## ordered In0.75Ga0.25Se (Pmm2, no. 25), Hg_{Ga}, 1 in 4
r2SCAN+D3(BJ) results
remark: doubtful
substitution energy E_sub: 1.32 eV

## CsO3Br (R3m, no. 160)
r2SCAN+D4 results
E_f: -0.78 eV per atom
measured: formation enthalpy = -0.7763 eV/atom (single crystal, 298 K)

## (100)-oriented copper germanium selenide surface (Cmc21, no. 36), 17.5 Å film
DFT-PBEsol results
electron affinity: 4.41 eV

## (11-20)-oriented Ge2Si7C surface (R3m, no. 160), 7.5 Å film
DFT-PBEsol results
γ_surf: 1.08 J m-2